| Formula | System | Theory | Remark | ΔE_ZPE for reactant adsorption before reaction [eV] |
|---|---|---|---|---|
| (101) surface of α-cristobalite SiO2 with 4.9 Q³ silanols per nm² | reaction O-AlMe(OiPr)* + NH3 → O-AlMe(NH2)* + iPrOH (co-reactant's ligand exchange; following O-H* + AlMe2(OiPr) → O-AlMe(OiPr)* + CH4; the grafted Al is bonded to one O and one OH of the surface), 1.63 nm² supercell | r²SCAN+rVV10 | includes a rearrangement of the surface | 0.10 |